According to r2SCAN+rVV10 on r2SCAN geometries, decohesion at a (111) layer of zirconium atoms substituting for rhodium in Rh in Fm-3m (1 Zr per 4 primitive in-plane unit cells (planar density 4.0 × 10¹⁴ cm⁻²), electrically neutral cell, fracture plane between layers initially 2.19 Å apart) (remark: the same calculation in r2SCAN missed its lab check; r2SCAN probably overstates the clean faces' magnetism) has a change in the relaxed work of separation per Zr atom (its segregation energy from the crystal to the new surface, negative if it embrittles) of -0.19 eV and a relative change in the relaxed work of separation (from the pure crystal's) of -2.3 %.